Ce1 La1 Se4 Tl2 in P2/m by HSE06 => calculated minimum vertical gap between the valence and conduction bands 2.22 eV